3C-SiC (space group No. 216), Nb substituting for C, 1E20 defects/cm3 of charge +1, Nb relaxes away from the ideal site, no phonon scattering by carriers, single-mode RTA, 300 K by HSE06 (partly with r2SCAN force constants) + T-matrix and Boltzmann transport (remark: the same calculation in r2SCAN missed its lab check on dopants that give free carriers; the defect's scattering is probably a little low; may not be converged in the phonon mesh; from a small supercell, whose images affect the defect strongly) => phonon frequency (below which 50% of the heat is carried) 1.9 THz, phonon mean free path (below which 50% of the heat is carried) 3200 nm